Computed values

HfNi7As2 (I4/mmm, tetragonal)
functional: DFT (r2SCAN)
mean density of states in a window of roughly ±0.4 eV centred on EF: 0.453 states/eV per atom